DFT results

crystal	space group	system	theory	remark	energy difference E − E(FM start) [meV per Fe atom]
LaFe3Si2	P6/mmm	(0001)-layered antiferromagnetic order	PW91	doubtful: it includes the strain energy of another functional's geometry	-17.29